Q: What does r2SCAN+rVV10 give for monoclinic SrTeO₃·H₂O (P2₁/c)?
A: The 44 component of the elastic stiffness tensor in Voigt notation is 12.2 GPa, the 55 component of the elastic stiffness tensor in Voigt notation is 23.9 GPa, the 66 component of the elastic stiffness tensor in Voigt notation is 10.3 GPa, the 15 component of the elastic stiffness tensor in Voigt notation is -2.3 GPa, the 25 component of the elastic stiffness tensor in Voigt notation is -5.6 GPa and the 35 component of the elastic stiffness tensor in Voigt notation is 6.0 GPa.

Task: estimate the r2SCAN meta-GGA result for orthorhombic yttrium iridium phosphide Y₃Ir₄P₄ (Immm).
Answer: 44 component of the elastic stiffness tensor in Voigt notation 80.1 GPa, 55 component of the elastic stiffness tensor in Voigt notation 73.8 GPa and 66 component of the elastic stiffness tensor in Voigt notation 103 GPa

Q: What does r2SCAN+U give for GaV2O5 (C2/c)?
A: The 46 component of the elastic stiffness tensor in Voigt notation is -1.8 GPa.

Task: estimate the r2SCAN meta-GGA result for orthorhombic calcium platinum silicide CaPtSi (Pnma).
Answer: 11 component of the elastic stiffness tensor in Voigt notation 161 GPa, 12 component of the elastic stiffness tensor in Voigt notation 73.1 GPa, 13 component of the elastic stiffness tensor in Voigt notation 77.9 GPa, 22 component of the elastic stiffness tensor in Voigt notation 187 GPa, 23 component of the elastic stiffness tensor in Voigt notation 94.6 GPa and 33 component of the elastic stiffness tensor in Voigt notation 158 GPa

Task: estimate the r2SCAN+rVV10 result for trigonal La₆MgGe₂Se₁₄ (P3).
Answer: 15 component of the elastic stiffness tensor in Voigt notation 1.2 GPa

Task: estimate the r2SCAN meta-GGA result for post-perovskite MgGeO3 (Cmcm).
Answer: 44 component of the elastic stiffness tensor in Voigt notation 51.2 GPa, 55 component of the elastic stiffness tensor in Voigt notation 45.4 GPa and 66 component of the elastic stiffness tensor in Voigt notation 28.4 GPa

Q: What does r2SCAN+U give for Bi2FePd3O8 (P-1)?
A: The 11 component of the elastic stiffness tensor in Voigt notation is 147 GPa, the 12 component of the elastic stiffness tensor in Voigt notation is 69.1 GPa, the 13 component of the elastic stiffness tensor in Voigt notation is 60.2 GPa, the 22 component of the elastic stiffness tensor in Voigt notation is 254 GPa, the 23 component of the elastic stiffness tensor in Voigt notation is 88.0 GPa and the 33 component of the elastic stiffness tensor in Voigt notation is 202 GPa.

Task: estimate the r2SCAN meta-GGA result for RhIrO4 (I41md).
Answer: 11 component of the elastic stiffness tensor in Voigt notation 516 GPa, 12 component of the elastic stiffness tensor in Voigt notation 71.0 GPa, 13 component of the elastic stiffness tensor in Voigt notation 198 GPa, 33 component of the elastic stiffness tensor in Voigt notation 602 GPa, 44 component of the elastic stiffness tensor in Voigt notation 117 GPa and 66 component of the elastic stiffness tensor in Voigt notation 29.9 GPa

Q: What does r2SCAN meta-GGA give for hexagonal praseodymium iridium boride PrIr₃B₂ (P6/mmm)?
A: The 11 component of the elastic stiffness tensor in Voigt notation is 445 GPa, the 12 component of the elastic stiffness tensor in Voigt notation is 116 GPa, the 13 component of the elastic stiffness tensor in Voigt notation is 236 GPa, the 33 component of the elastic stiffness tensor in Voigt notation is 218 GPa and the 44 component of the elastic stiffness tensor in Voigt notation is 134 GPa.

Task: estimate the r2SCAN meta-GGA result for monoclinic NiHfON (P2₁/m).
Answer: 11 component of the elastic stiffness tensor in Voigt notation 391 GPa, 12 component of the elastic stiffness tensor in Voigt notation 141 GPa, 13 component of the elastic stiffness tensor in Voigt notation 135 GPa, 22 component of the elastic stiffness tensor in Voigt notation 371 GPa, 23 component of the elastic stiffness tensor in Voigt notation 100 GPa and 33 component of the elastic stiffness tensor in Voigt notation 215 GPa

Task: estimate the r2SCAN meta-GGA result for Ca3Al3SbSi2O14 (P321).
Answer: 11 component of the elastic stiffness tensor in Voigt notation 168 GPa, 12 component of the elastic stiffness tensor in Voigt notation 83.3 GPa, 13 component of the elastic stiffness tensor in Voigt notation 82.9 GPa, 33 component of the elastic stiffness tensor in Voigt notation 242 GPa, 44 component of the elastic stiffness tensor in Voigt notation 50.9 GPa and 14 component of the elastic stiffness tensor in Voigt notation -1.6 GPa

Q: What does r2SCAN meta-GGA give for CsCl-type HfOs?
A: The 11 component of the elastic stiffness tensor in Voigt notation is 443 GPa, the 12 component of the elastic stiffness tensor in Voigt notation is 134 GPa and the 44 component of the elastic stiffness tensor in Voigt notation is 117 GPa.

Task: estimate the r2SCAN meta-GGA result for Ti2NiPd (Pm).
Answer: 44 component of the elastic stiffness tensor in Voigt notation 58.1 GPa, 55 component of the elastic stiffness tensor in Voigt notation 30.3 GPa, 66 component of the elastic stiffness tensor in Voigt notation 64.6 GPa, 15 component of the elastic stiffness tensor in Voigt notation 15.5 GPa, 25 component of the elastic stiffness tensor in Voigt notation -7.7 GPa and 35 component of the elastic stiffness tensor in Voigt notation 16.8 GPa

Q: What does r2SCAN meta-GGA give for orthorhombic CrNi₆Rh intermetallic (Fmmm)?
A: The 44 component of the elastic stiffness tensor in Voigt notation is 141 GPa, the 55 component of the elastic stiffness tensor in Voigt notation is 62.7 GPa and the 66 component of the elastic stiffness tensor in Voigt notation is 143 GPa.

Q: What does r2SCAN+rVV10 give for AgBiSbS4 (Imma)?
A: The 44 component of the elastic stiffness tensor in Voigt notation is 18.2 GPa, the 55 component of the elastic stiffness tensor in Voigt notation is 18.7 GPa and the 66 component of the elastic stiffness tensor in Voigt notation is 8.8 GPa.

Task: estimate the r2SCAN+rVV10 result for monoclinic Y₃Te₂S₂ (C2/m).
Answer: 11 component of the elastic stiffness tensor in Voigt notation 101 GPa, 12 component of the elastic stiffness tensor in Voigt notation 38.8 GPa, 13 component of the elastic stiffness tensor in Voigt notation 38.9 GPa, 22 component of the elastic stiffness tensor in Voigt notation 116 GPa, 23 component of the elastic stiffness tensor in Voigt notation 15.3 GPa and 33 component of the elastic stiffness tensor in Voigt notation 112 GPa